First-principles data

According to rVV10, ZrPtAs₂Br₂ (space group Pm, No. 6) has a near-Fermi-level density of states (DOS, window half-width ≈ 0.2 eV) of 0.255 states/eV per atom. According to DFT-PBEsol, TiTaCN (space group P4/mmm) (on the lattice of TiHfCN) has a near-Fermi-level density of states (DOS, window half-width ≈ 0.2 eV) of 0.366 states/eV per atom and an average Fermi velocity of 7.597 10⁵ m/s.